{"compound": "amorphous Si3N4 with 4.3 F and 4.3 NH per nm²", "system": "reaction N-H* + HfCp(NMe2)3 → N-Hf(C5H5)(NMe2)2* + HNMe2 (HfCp(NMe2)3 = (cyclopentadienyl)tris(dimethylamido)hafnium), 1.16 nm² cell, gas at 10 Pa", "method": "transition-state theory on optB88-vdW//r2SCAN+rVV10", "remark": "r2SCAN+rVV10 missed its lab check on sticking probabilities; crowded by its periodic images; its edge-sharing tetrahedra may be unusually reactive; one patch of a glass that a learned potential made; other bonds change too; the slab has a lower form", "log10 of the reverse rate constant in s⁻¹ at 250 °C": 4.3, "lg of the reactive collision probability at the surface at 250 °C": -5.4}
{"compound": "clean molybdenum (110) surface", "system": "reaction MoO2Cl2 → MoO2Cl2* (between the inhibitors) at a full inhibitor layer of butylamine (bound by BuNH2 → C4H10N* + ½ H2; 5.9 per nm²), 1.54 nm² cell", "method": "rev-vdW-DF2//r2SCAN+rVV10", "remark": "not checked against measurements; the inhibitors move aside, over an unknown barrier; the top may be a constrained point on the way into the layer", "saddle-point energy relative to the isolated reactants [eV]": 1.71}
{"compound": "2L α-In2Se3 (AbBcA/BaCcB, tetrahedral sides outward)", "system": "at +2% biaxial strain, sites lettered from the bottom, anions in capitals", "method": "rev-vdW-DF2", "remark": "not checked against measurements", "electrostatic potential jump from the vacuum below to the vacuum above [mV]": 32.9, "wavenumber of the rigid-layer shear mode [cm^-1]": 13.5, "interlayer breathing frequency ωLB in the rigid-layer model [cm^-1]": 22.2, "electrostatic potential offset Δφ of the upper layer relative to the lower (averaged over atomic positions) [mV]": 33.7}
{"compound": "tetragonal BaTiO3", "space_group": "P4mm", "system": "tantalum replacing titanium (Ta_Ti), in the growth that favours it most, with chemical potentials relative to the elements of 0 eV for Ta and -0.64 eV for Ti", "method": "r2SCAN with HSE06 band edges + a hydrogenic model with r2SCAN's band mass", "remark": "the perfect host is probably unstable at 0 K; not checked against measurements", "E_form at the VBM (q = 0) [eV]": 0.13}
{"compound": "methylated a-SiO2 slab modeling SiOCH, bearing 2.8 Si-CH3 groups and 1.4 OH groups per nm²", "system": "reaction OH* + PhCOOH → C7H5O2* + H2O (PhCOOH = benzoic acid), 1.45 nm² cell, gas at 10 Pa", "method": "transition-state theory on r2SCAN+rVV10", "remark": "this method missed its lab check on sticking probabilities; one patch of a glass that a learned potential made; the slab may have a lower form", "Ea(from adsorbed state, 250 °C) in the Arrhenius rate law [eV]": 1.02, "lg(A/s⁻¹) for the forward reaction of the adsorbed reactant, T = 250 °C": 12.4, "log k (base 10, k in s⁻¹) for the surface reaction from the adsorbed state at 250 °C": 2.5, "log10 of the reverse rate constant in s⁻¹ at 250 °C": 4.5, "lg of the reactive collision probability at the surface at 250 °C": -7.8}
{"compound": "OH-terminated α-Al2O3(0001) with 15.3 bridging OH nm⁻²", "system": "band of the umbrella of CH3 bonded to C (2 modes per cell) at the reacting site after the step O-H* + Hf(MeCp)2Me(OMe) → O-Hf(MeCp)2(OMe)* + CH4, 1.4 nm² cell", "method": "PBEsol", "remark": "not checked against measurements; the product may have lower forms; rough, from few k-points", "total in-plane IR intensity per cell (both components added) [km/mol]": 1.5}
{"compound": "pseudomorphic Zn on V(110)", "system": "1 monolayer", "method": "r2SCAN+rVV10", "remark": "the slab's magnetism may be an artefact", "electron work function [eV]": 5.03, "minimum interatomic distance between the first monolayer and substrate V [angstrom]": 2.65, "Bader charge q per atom, first atomic layer [e]": -0.22, "magnitude of the topmost atomic layer's Hirshfeld magnetic moment per atom (spin only) [μ_B]": 0.02}
{"compound": "Mo2C", "space_group": "Pbcn", "system": "ruthenium diffusion via vacancies, on Mo's site, paired with a vacancy of Mo, axes a < c < b", "method": "PBEsol on r2SCAN geometries", "remark": "not checked against measurements; a lower path may be missing; activation energies built on it missed their lab check", "migration energy along [001] [eV]": 2.85, "upper bound on the migration barrier within the (010) plane [eV]": 2.97, "Em (3D), upper bound [eV]": 2.97, "highest transition-state energy among the impurity hops, referenced to the ground-state impurity–vacancy complex [eV]": 2.85}
{"compound": "x = 1.75 composition of a-SiOₓ modeled by Si40O70", "system": "reaction Si-O + H2O → Si-OH + H-O of one molecule with one Si-O bond, at one 1.62 Å bond picked as typical, with the attacked Si bonded to 4 O, and the leaving O to 2 Si at an angle of 127° to the bond", "method": "PBE0-D3(BJ) on r2SCAN+rVV10 geometries", "remark": "the glass is a bond-switching model", "calculated Eg(Γ) before the molecule arrives [eV]": 6.54, "calculated HOMO–LUMO gap of the reactant-complex cell at Γ [eV]": 6.56, "calculated zone-centre energy gap of the cell at the reaction's saddle point [eV]": 6.61, "calculated Γ-point band gap of the product supercell [eV]": 6.63}
{"compound": "appearance of Cl⁺ from gaseous SFCl under electron impact (co-products: SF + 2 e⁻)", "method": "B2GP-PLYP-D3(BJ)//ωB97X-D3(BJ)", "remark": "not checked against measurements", "minimum energy thermochemically required for the reaction at 0 K [eV]": 15.55}
{"compound": "Sn-substituted perovskite SrTiO3 (7 Sn on Ti sites per 8 formula units)", "system": "one quasi-random cell, stress-free, space group P-1, pseudocubic axes a ≤ b ≤ c", "method": "LDA", "remark": "the same calculation in PBEsol on the r2SCAN+rVV10 structure missed its lab check", "aa component of the electronic dielectric tensor": 4.48, "ion-clamped dielectric constant along b": 4.49, "ε∞ along c": 4.50}
{"compound": "a-InGaZnO4", "system": "O atom (bonded to 1 In, 1 Ga and 1 Zn; 3.67 Å from the defect) at an O vacancy (charge +2; the missing O was bonded to 2 In, 1 Ga and 1 Zn; nearest metals Ga at 2.2 Å, Zn at 2.4 Å, In at 2.4 Å, In at 3.0 Å and Zn at 3.4 Å)", "method": "r2SCAN", "remark": "such values missed their lab check; a learned potential made the glass; the sign means little, as η is near 1", "¹⁷O quadrupole coupling constant (C_Q) [MHz]": -4.75, "EFG tensor asymmetry": 0.93}